First-principles data

Q: What does LDA give for LiRuGa₂ [Fm3̄m, cubic]?
A: The electronic density of states near the Fermi level (within about 0.2 eV) is 0.406 states/eV per atom, the Fermi velocity averaged over the Fermi surface is 7.283 10⁵ m/s, the polycrystalline shear modulus in the Voigt-Reuss-Hill approximation is 47.74 GPa, the E_Hill is 128.5 GPa, the C11 is 158.4 GPa and the C12 is 128.6 GPa.

Q: What does PBEsol give for VZrC₂ [P6̄m2, hexagonal] (constrained to the VTaC₂ lattice)?
A: The electronic density of states near the Fermi level (within about 0.2 eV) is 0.302 states/eV per atom, the Fermi velocity averaged over the Fermi surface is 4.545 10⁵ m/s, the isotropically averaged Drude plasma energy is 3.869 eV, the intraband plasma frequency ωp (E ∥ ab) is 2.836 eV, the ħω_p,c is 5.369 eV and the bulk resistivity × MFP, directional mean is 16.48 10⁻¹⁶ Ω m².